DFT results

Task: estimate the r²SCAN result for HgCdSeS (11-20) (R3m).
Answer: ionization potential 5.84 eV

Task: estimate the r²SCAN result for AgCdGaTe3 (010) (Cm).
Answer: ionization potential 5.34 eV

Task: estimate the r²SCAN result for La3ScO6 (21-34) (R-3).
Answer: ionization potential 4.29 eV

Q: What does r²SCAN+rVV10 give for the (112) surface of MgSO4 (Cmcm)?
A: The ionization potential is 8.34 eV.

Q: What does r²SCAN+rVV10 give for CaBi4O9 (111) (P2/c)?
A: The ionization potential is 6.68 eV.

Q: What does r²SCAN+rVV10 give for HgCd4Te5 (11-20) (R3m)?
A: The ionization potential is 5.40 eV.

Q: What does r²SCAN+rVV10 give for a (11-20)-oriented surface of SrSiF6 (strontium hexafluorosilicate) (R-3m)?
A: The ionization potential is 9.51 eV.

Q: What does r²SCAN give for δ-aluminum oxyhydroxide (010) (Pmn2_1)?
A: The ionization potential is 5.19 eV.